* MoRu (C2/m): r²SCAN plasma frequency 5.67 eV, root-mean-square Fermi velocity 5.65 ×10⁵ m/s, interconnect figure of merit ρλ 9.21 ×10⁻¹⁶ Ω m², smallest principal plasma frequency 4.95 eV, ħω_p (max) 6.35 eV, ρ × λ (best axis) 7.26 ×10⁻¹⁶ Ω m²
* AgBa2Se3 (Cmcm, orthorhombic): r²SCAN+rVV10 plasma frequency 1.49 eV, root-mean-square Fermi velocity 2.10 ×10⁵ m/s, interconnect figure of merit ρλ 48.2 ×10⁻¹⁶ Ω m², smallest principal plasma frequency 1.05 eV, ħω_p (max) 2.06 eV, ρ × λ (best axis) 25.7 ×10⁻¹⁶ Ω m²